Simulation summary

formula  symmetry  theory  ΔEf [eV/atom]
barium aluminum telluride (BaAl₂Te₄)  I422  DFT-LDA  -0.87